PdCrTe4 (C2/m) by r²SCAN+rVV10 → elastic constant (C11) 50.7 GPa, elastic constant (C12) 38.3 GPa, elastic constant (C13) 32.3 GPa, elastic constant (C22) 91.3 GPa, elastic constant (C23) 30.8 GPa, elastic constant (C33) 79.6 GPa
rhombohedral Bi$_2$Sn$_4$Sb (R-3m), 119Sn nuclear gamma resonance (NGR) spectrum by r²SCAN+rVV10 → mean isomer shift against CaSnO3 or SnO2 2.67 mm/s
MnInMoF6 (P-31c) by r²SCAN+U shifted to the HSE06 gap → refractive index at 589 nm (across c) 1.70, refractive index at 589 nm (along c) 1.67
Rb2CdNiF6 (Fm-3m) by r²SCAN+U → electron density of states mass 0.49 m_e, effective density of conduction states at 300 K 8.7e+18 per cm³, distance to the next conduction band of its spin 0.42 eV, hole mass 1.2 m_e, hole density of states mass 2.5 m_e, effective density of valence states at 300 K 9.8e+19 per cm³